DFT results

cubic TiCo₂Zn (Fm3̄m, cubic) by DFT-r2SCAN (remark: The state that began with all its spins parallel has lost its moments, and lies 40 meV per spin above this order in r2SCAN, which is far less than parallel spins do in the model. So its spins don't follow the model, and none of these values can be relied on) => mean spins by Hirshfeld partitioning (Co) 1.10 μB